Calculated properties

cubic Si (Fd3̄m), 90° Shockley partial dislocation, Burgers vector 1/6⟨112⟩, line along ⟨110⟩, glide plane (111), core structure: glide set, with the double-period reconstruction, dipole array with cores 19 Å apart by r²SCAN (remark: not checked against measurements) → shortest Si–Si bond in the dislocation core 2.31 Å, longest Si–Si bond length in the core 2.46 Å